Calculated properties

At the HSE06+D3 level, Br2GeI in No. 12 (at 1 gigapascals) shows a calculated bandgap energy of 3.14 eV.
According to r²SCAN, Al4As6BIn in No. 8 (lattice fixed to that of InAl4BP6) has a calculated bandgap energy of 0.57 eV.
According to r2SCAN+SOC, CaLuSSe in No. 99 has a DOS within ~0.2 eV of E_F of 0.258 states/eV per atom.
At the HSE level, VMoF6 in P4/mmm (P4/mmm order with 67% unlike pairs) shows a largest single-site spin moment (m_max) of 2.535 μ_B.
At the GGA-PBEsol level, RuPd2Pt6 in Immm (remark: doubtful) shows an E_form of 0.02 eV per atom.
According to HSE, monoclinic BiO3Sr has a calculated lowest direct band-gap energy E_dir of 2.228 eV.
At the HSE level, NbCu2 in P6/mmm shows an elastic tensor component C13 of 79.23 GPa, an elastic tensor component C33 of 404.8 GPa, an elastic tensor component C44 of 60.06 GPa, a Poisson's ratio (Hill) of 0.278, a longitudinal wave velocity of the polycrystalline aggregate of 5.697 km/s and a speed of sound (shear waves, polycrystal) of 3.160 km/s.
According to mTASK, Au2GeSe3 in Cmc21 has an electron band mass of 0.43 m_e.